DFT results

crystal & space group & case & functional & mean electron effective mass [electron masses] \\
\hline
B$_5$P$_3$As$_2$ & R3m & +1% biaxial strain in the (0001) plane & SCAN & 0.32 \\